DFT results

compound & symmetry & case & functional & remark & result \\
\hline
cubic AgPb & Pm-3m & (110) slab, 12.9 Å film & PET-OMat-S (machine-learned potential) & - & surface energy 0.30 J/m² \\
vacancy-ordered double perovskite Rb2PtBr6 & Fm-3m & neutral Br interstitial, 36-atom cell & rSCAN & doubtful: the moment doesn't fit the electron count, so bands are partly filled on this k-mesh & net spin moment of the cell 0.859 μB; largest spin moment on one atom 0.210 μB \\
tetragonal Ti$_2$PtZn & P4mm & (110) slab, 4.6 Å film & DFT-PBE & - & mean distance to the nearest neighbour 2.597 Å; distance between the film's outermost nuclei 3.014 Å; shortest distance between two atoms 2.500 Å \\
CaCO & - & slab model of the (100) surface, about 9 Å thick, with B for the outermost C & DFT-PBE & - & work function 2.63 eV \\
monoclinic ordered W$_{0.2}$Mo$_{0.8}$ & C2/m & - & DFT-PBE & - & lattice constant a 13.03 Å; lattice constant b 4.472 Å; lattice constant c 2.742 Å; density 11.91 g/cm³; mean distance to the nearest neighbour 2.736 Å; β of the conventional cell 98.07 ° \\
HfZr2Se6 & R-3 & sheet, 4 layers & PET-MAD-S 1.6+D3(BJ) (machine-learned potential) & - & cleavage energy 0.34 J/m² \\
orthorhombic WRuO$_4$ & Cmmm & (100) slab, 13.5 Å film & PET-MAD-S 1.6 (machine-learned potential) & - & surface energy 1.51 J/m² \\
zinc-blende TiC & F-43m & (110) surface, 14.9 Å film & DFT-PBE & - & ionization potential 3.52 eV \\